DFT results

K2NaNiF6 (Fm-3m) (bands: r2scan) was studied in r2SCAN, where its frontier d-band width W equals 0.33 eV, its dominant hopping parameter t for the frontier d bands equals 0.031 eV and its energy spread of the frontier d-orbital levels equals 0.00 eV.
Within r2SCAN, LiRuF6 (R-3) (bands: r2scan) is found to have a frontier d-band width W of 0.38 eV, a dominant hopping parameter t for the frontier d bands of 0.042 eV and an energy spread of the frontier d-orbital levels of 0.02 eV.
Sr4MnO5 (R-3m) (bands: pbesol) was studied in PBEsol, where its frontier d-band width W equals 2.38 eV, its dominant hopping parameter t for the frontier d bands equals 0.323 eV and its energy spread of the frontier d-orbital levels equals 0.79 eV.
Within PBEsol, Cs7Fe2F11 (I4/mmm) is found to have a frontier d-band width W of 1.80 eV, a dominant hopping parameter t for the frontier d bands of 0.265 eV and an energy spread of the frontier d-orbital levels of 0.80 eV.